Simulation summary

Q: What does MN15-L give for TaMn4Ru (F-43m)?
A: The density of states within about 0.4 eV of the Fermi level is 1.017 states/eV per atom.

Task: estimate the r2SCAN+D3(BJ)+SOC result for V_{S}^{0} (site 1 of 2) in La4PtSeS2 (P2/m) (calculated in a cell of 32 atoms).
Answer: density of states within about 0.4 eV of the Fermi level 0.702 states/eV per atom

Task: estimate the HSE06 result for Ni11AgZnSb3 (P4mm).
Answer: density of states within about 0.4 eV of the Fermi level 0.416 states/eV per atom

Task: estimate the HSE06 result for Ag3Cu2 (I4/mmm) (remark: doubtful).
Answer: density of states within about 0.4 eV of the Fermi level 0.196 states/eV per atom

Task: estimate the r2SCAN result for Se_{Sb} (site 2 of 2) in Y6As2Sb3Bi (P-1) (1 out of 12).
Answer: density of states within about 0.4 eV of the Fermi level 0.130 states/eV per atom

Task: estimate the optB88-vdW result for LaZnC (C2/m).
Answer: density of states within about 0.4 eV of the Fermi level 0.699 states/eV per atom

Q: What does HSE06 give for Ti_{Ta} (site 1 of 2) in Ta4Nb3C7 (R-3m) (8.33% Ti doping)?
A: The density of states within about 0.4 eV of the Fermi level is 0.269 states/eV per atom.

Task: estimate the BEEF-vdW result for ZrTaMo2S8 (Pmm2).
Answer: density of states within about 0.4 eV of the Fermi level 0.527 states/eV per atom

Q: What does v2-sregTM give for Se_{S} (3-fold site) in Chevrel-phase Mo6TlS8 (1 out of 16)?
A: The density of states within about 0.4 eV of the Fermi level is 0.597 states/eV per atom.

Q: What does PBEsol give for Ag_{Pt} in WMoPt2 (P4/mmm) (1 out of 16)?
A: The density of states within about 0.4 eV of the Fermi level is 0.773 states/eV per atom.

Task: estimate the r2SCAN+rVV10 result for N substituting for O (site 1 of 3) in Mn3TeO8 (C2/m) (12.5% N) (remark: not the ground state).
Answer: density of states within about 0.4 eV of the Fermi level 0.114 states/eV per atom, spin polarisation near the Fermi level 91.15 %, net spin moment of the cell 10 μB and largest spin moment on one atom 3.294 μB

Task: estimate the PBEsol result for Ti_{Co}^{0} (site 4 of 4) in TiTa2NbCo8 (Pmm2) (calculated in a cell of 24 atoms).
Answer: density of states within about 0.4 eV of the Fermi level 1.317 states/eV per atom, net spin moment of the cell 0.001 μB and largest spin moment on one atom 0.000 μB

Task: estimate the PBEsol result for NbIr2 (I41/amd).
Answer: density of states within about 0.4 eV of the Fermi level 0.611 states/eV per atom

Q: What does PBEsol give for Sr_{i}^{0} in Sr4MoVO8 (Cmmm) (calculated in a cell of 28 atoms) (remark: doubtful)?
A: The density of states within about 0.4 eV of the Fermi level is 0.338 states/eV per atom, the spin polarisation near the Fermi level is -3.38 %, the net spin moment of the cell is 1.878 μB and the largest spin moment on one atom is 1.006 μB.

Q: What does LDA give for Sc8SiAs3Te4 (R-3m)?
A: The density of states within about 0.4 eV of the Fermi level is 0.422 states/eV per atom.

Q: What does HSE06 give for Zn_{In} (4-fold site) in CaIn5O8 (F-43m) (1 out of 20) (remark: doubtful: the k-mesh, or the interpolation on it, may be too coarse)?
A: The density of states within about 0.4 eV of the Fermi level is 0.075 states/eV per atom.

Task: estimate the HSE06 result for Na3HgF6 (R3) (remark: doubtful: the average over energy may be far from the value at the Fermi level itself, and can even change the other way).
Answer: density of states within about 0.4 eV of the Fermi level 0.534 states/eV per atom

Q: What does r2SCAN give for Ag_{Ga}^{0} (4-fold site) in Sr2Au4AgGa3 (C222) (calculated in a cell of 30 atoms)?
A: The density of states within about 0.4 eV of the Fermi level is 0.381 states/eV per atom.

Q: What does r2SCAN give for Ni_{Pt} (site 1 of 4) in V2Pt9Ag (P4/mmm) (1 out of 18)?
A: The density of states within about 0.4 eV of the Fermi level is 0.867 states/eV per atom, the spin polarisation near the Fermi level is 19.06 % and the largest spin moment on one atom is 1.335 μB.

Q: What does HSE06 give for Nb3Ir (Pm-3n)?
A: The density of states within about 0.4 eV of the Fermi level is 0.463 states/eV per atom.

Task: estimate the PBEsol result for Al_{Ag}^{0} in RuPtAgAl (F-43m) (calculated in a cell of 32 atoms).
Answer: density of states within about 0.4 eV of the Fermi level 0.773 states/eV per atom

Q: What does HSE06 give for Mo_{i}^{0} in BaMoO3 (P63/mmc) (calculated in a cell of 40 atoms)?
A: The density of states within about 0.4 eV of the Fermi level is 0.240 states/eV per atom.

Task: estimate the rMS-RPBEl result for Mn_{Cr} in WCr4Al (F-43m) (1 out of 16).
Answer: density of states within about 0.4 eV of the Fermi level 0.681 states/eV per atom

Q: What does r2SCAN+SOC give for Si_{Al} (next to 8 Al, 1 Mo, 1 Ti and 2 W) in TiWMoAl9 (Fmm2) (1 out of 27)?
A: The density of states within about 0.4 eV of the Fermi level is 0.350 states/eV per atom.